First-principles data

| Crystal | Space group | Method | Remark | Result |
|---|---|---|---|---|
| orthorhombic NaSSeY | #65 | DFT (r2SCAN) | - | directional harmonic mean hole mass ⟨1/m_h*⟩⁻¹ 0.444 m0 |
| rhombohedral Cs2O8PbS2 | #166 | mBJ | - | directional harmonic mean hole mass ⟨1/m_h*⟩⁻¹ 3.008 m0 |
| triclinic AgGaSSe2Zn | #1 | DFT (PBEsol) | doubtful | directional harmonic mean hole mass ⟨1/m_h*⟩⁻¹ 0.897 m0 |
| MgCdZn2O4 | R3m | DFT (PBEsol) | - | directional harmonic mean hole mass ⟨1/m_h*⟩⁻¹ 0.447 m0; polycrystalline shear modulus in the Voigt-Reuss-Hill approximation 30.68 GPa; Young's modulus (Voigt–Reuss–Hill average) 85.03 GPa; elastic stiffness c11 169.4 GPa; elastic stiffness c12 99.32 GPa |
| rhombohedral magnesium zinc scandium oxide (MgZn2Sc2O6) | #160 | PBEsol+U | - | directional harmonic mean hole mass ⟨1/m_h*⟩⁻¹ 1.088 m0 |
| tetragonal K2SiTe4Zn | #121 | N12 | - | directional harmonic mean hole mass ⟨1/m_h*⟩⁻¹ 0.612 m0; polycrystalline shear modulus in the Voigt-Reuss-Hill approximation 10.40 GPa; Young's modulus (Voigt–Reuss–Hill average) 26.19 GPa; elastic stiffness c11 29.30 GPa; elastic stiffness c12 12.68 GPa; elastic stiffness c13 6.79 GPa |
| Sn2Bi2Te5 | P-3m1 | mBEEF | - | directional harmonic mean hole mass ⟨1/m_h*⟩⁻¹ 0.171 m0 |
| CsHSe | P21/m | rSCAN | - | directional harmonic mean hole mass ⟨1/m_h*⟩⁻¹ 1.042 m0 |